DFT results

r²SCAN gives rhombohedral Ga$_5$PAsSb$_3$ (space group R3m, no. 160) ((10$\bar{1}$0) in-plane biaxial strain of +0.8%) a ΔE vs. the undeformed cell of 1.186 meV per atom and an average in-plane stress (σ$_{xx}$ + σ$_{yy}$)/2 (tensile > 0) of 0.938 GPa.
r²SCAN predicts that cubic Ba$_4$PoTe$_3$ (space group Pm$\bar{3}$m, no. 221) (+2.4% biaxial strain in (001), no Poisson relaxation) has a ΔE vs. the undeformed cell of 11.78 meV per atom and an average in-plane stress (σ$_{xx}$ + σ$_{yy}$)/2 (tensile > 0) of 1.635 GPa.
PBEsol gives Hg4STe3 (space group P3m1) a wavenumber of the lowest-lying optical phonon at the Brillouin zone centre (negative if imaginary) of 16.41 cm-1.
r2SCAN+rVV10 predicts that monoclinic CsHSe (space group Pm, no. 6) has a B$_0$ of 16 GPa.